formula & symmetry & system & method & remark & result \\
\hline
Sn2Ge3Si3 & Amm2 & neutral H interstitial, 32-atom cell & SOGGA11-X & doubtful: a missing or small moment may come from starting with too little spin, or none & calculated widest gap near the Fermi level 1.127 eV; calculated gap between filled and empty levels 0.000 eV; net spin moment of the cell 0.000 μB; largest spin moment on one atom 0.000 μB \\
Sr2RuGaN & P4/mmm & neutral N-on-Ga antisite, 30-atom cell, from the pure elements & r2SCAN+SOC & doubtful & defect formation energy 1.8 eV \\
Zn$_{2}$NbHf & P4/mmm, no. 123 & titanium substitutional on hafnium (Ti$_{\mathrm{Hf}}$), 1 of 8 replaced & DFT (PBEsol) & - & density of states within about 0.4 eV of the Fermi level 0.656 states/eV per atom \\
PdSrP(11$\bar{2}$0) surface & P6$_{3}$/mmc, no. 194 & d$_{slab}$ = 8.2 Å & r2SCAN+SOC & - & calculated band gap 0.0 eV \\
SnCdS$_{2}$ & P4/mmm, no. 123 & indium substitutional on tin (In$_{\mathrm{Sn}}$), 1 of 8 replaced & rVV10 & - & density of states within about 0.4 eV of the Fermi level 0.176 states/eV per atom \\
SnCa$_{6}$SiNF & F$\bar{4}$3m, no. 216 & - & PET-MAD-S 1.6 (machine-learned potential) & - & shear modulus (Hill average) 40.78 GPa; Young's modulus (Hill average) 96.06 GPa; highest zone-centre vibration of the computed cell 450.9 cm⁻¹; Poisson's ratio (Hill average) 0.178; longitudinal speed of sound in a polycrystal 5.803 km/s; transverse speed of sound in a polycrystal 3.633 km/s \\
CrK$_{3}$H$_{6}$(110) surface & Fm$\bar{3}$m, no. 225 & d$_{slab}$ = 8.9 Å & hybrid DFT (HSE06) & - & largest spin moment on one atom 2.410 μB \\
Ag$_{8}$Sb(100) surface & I4/mmm, no. 139 & d$_{slab}$ = 17.4 Å & DFT (LDA) & - & calculated band gap 0.0 eV \\
Sn$_{2}$SrBa$_{2}$Sb$_{4}$(010) surface & C2/m, no. 12 & d$_{slab}$ = 10.7 Å & DFT (PBEsol) & - & density of states within about 0.2 eV of the Fermi level 0.245 states/eV per atom \\
PbZnCa & P6$_{3}$mc, no. 186 & - & r2SCAN+SOC & - & energy of formation -0.5 eV per atom \\
MgTi5 & P-6m2 & - & hybrid DFT (HSE06) & - & calculated band gap 0.0 eV \\
Mo$_{4}$TaSe$_{10}$ & P1, no. 1 & sheet, 1L & r2SCAN+D3(BJ) & - & density of states within about 0.2 eV of the Fermi level 0.400 states/eV per atom \\
Ga$_{2}$Ni$_{3}$Mn(10$\bar{1}$0) surface & P$\bar{3}$m1, no. 164 & d$_{slab}$ = 10.5 Å & DFT (LDA) & - & net moment 0.6 μB per atom \\
AlPt$_{6}$Y$_{2}$ & - & (001) film, ~12 Å thick, indexed on the ordered crystal's axes, outermost Pt replaced by Cu & AM05 & - & density of states within about 0.2 eV of the Fermi level 0.423 states/eV per atom \\
GaCo$_{6}$MgC$_{2}$ & Fm$\bar{3}$m, no. 225 & - & v2-sregTM & - & density of states within about 0.4 eV of the Fermi level 0.636 states/eV per atom; spin polarisation near the Fermi level 1.94 %; largest spin moment on one atom 0.848 μB \\
Sc$_{2}$Ge$_{2}$Se$_{5}$(010) surface & Cm, no. 8 & d$_{slab}$ = 5.5 Å & HISS & - & calculated smallest direct gap 2.822 eV \\
ordered PbSe$_{0.75}$Te$_{0.25}$ & C2/m, no. 12 & neutral selenium on the lead site (Se$_{\mathrm{Pb}}$) (site 5 of 5), 32 atoms per supercell & r2SCAN+rVV10 & - & calculated widest gap near the Fermi level 0.417 eV; calculated gap between filled and empty levels 0.417 eV \\
InFe$_{4}$Ta & F$\bar{4}$3m, no. 216 & neutral iron on the tantalum site (Fe$_{\mathrm{Ta}}$), 24 atoms per supercell & hybrid DFT (HSE06) & - & net spin moment of the cell 41.8 μB; largest spin moment on one atom 3.077 μB \\
RhIr$_{3}$Sr$_{2}$ & R$\bar{3}$m, no. 166 & sodium substitutional on strontium (Na$_{\mathrm{Sr}}$), 1 of 8 replaced & DFT (PBEsol) & - & substitution energy 1.4 eV \\
CuSnBiTe3 & P21/m & (010) surface, 8.5 Å film & vdW-DF2 & - & electron affinity 4.0 eV \\
MoTaS$_{4}$ & Pc, no. 7 & sheet, 1L & rVV10 & - & energy of formation -1.0 eV per atom \\
Zr6C3O2 & C2/m & (110) surface, 4.7 Å film & DFT (r2SCAN) & - & density of states within about 0.2 eV of the Fermi level 0.614 states/eV per atom \\
NiTi$_{2}$As(001) surface & P2$_{1}$/m, no. 11 & d$_{slab}$ = 13.1 Å & DFT (PBEsol) & - & work function 3.5 eV \\
Mg2Ir2Ga & P4/mbm & neutral Mg vacancy, 40-atom cell, from the pure elements & DFT (r2SCAN) & doubtful & defect formation energy 2.4 eV \\
Sc3Rh & Pnma & - & PET-OMat-S (machine-learned potential) & without LO-TO splitting & top optical phonon 253 cm⁻¹ \\
Cd$_{2}$MgS$_{3}$(010) surface & Cmc2$_{1}$, no. 36 & d$_{slab}$ = 3.5 Å & DFT (r2SCAN) & - & surface energy 0.4 J/m² \\
Al$_{3}$Cu$_{2}$Co$_{2}$ & Cm, no. 8 & neutral aluminum on the cobalt site (Al$_{\mathrm{Co}}$) (13-fold site), 35 atoms per supercell & r2SCAN+rVV10 & - & density of states within about 0.4 eV of the Fermi level 0.389 states/eV per atom; spin polarisation near the Fermi level -33.34 %; net spin moment of the cell 10.35 μB; largest spin moment on one atom 1.464 μB \\
PdCo$_{6}$(100) surface & I4/mmm, no. 139 & d$_{slab}$ = 6.3 Å & N12 & - & work function 4.2 eV \\
BeCs$_{4}$P$_{2}$(10$\bar{1}$0) surface & R$\bar{3}$m, no. 166 & d$_{slab}$ = 8.6 Å & hybrid DFT (HSE06) & - & calculated smallest direct gap 0.623 eV \\
TaHfSi & - & (001) film, ~7 Å thick, indexed on the ordered crystal's axes, outermost Hf replaced by Nb & DFT (PBEsol) & - & work function 3.9 eV \\
TiAu4 & C2/m & Sb substituting for Au, 1 in 24 & r2SCAN+SOC & - & density of states within about 0.4 eV of the Fermi level 0.626 states/eV per atom \\
WFe$_{3}$B$_{4}$ & Pc, no. 7 & - & MACE-MPA-0 (machine-learned potential) & - & energy of formation -0.3 eV per atom \\